Simulation summary

Task: estimate the ωB97X-D3(BJ) result for the gas-phase formation of WO(OH)₄ and HF from WO(OH)₃F and H₂O by protonolysis.
Answer: Δ‡S at 298 K and 1 bar (singlet PES, referenced to separated reactants) -161.4 J/(mol K) and zero-point energy correction to the activation enthalpy from separated reactants (singlet pathway) 4.7 kJ mol⁻¹